We ran revPBE on a free-standing 2D crystal of Cl2 Ni1 O2 Sn1 and found that its magnetic moment is 0.3 μB per atom.
We ran GGA-PBEsol on Co1 Mn1 Sc1 in Imma, orthorhombic (remark: not the ground state) and found that its magnetic moment is 0.4 μB per atom.
We ran PBE+U on Mn1 O6 V2 in C2/m, monoclinic and found that its magnetic moment is 0.6 μB per atom.
When Fe4 Mg1 Pb1 in P-6m2, hexagonal (at a pressure of 10 GPa) is calculated with SCAN, the magnetic moment is 1.7 μB per atom.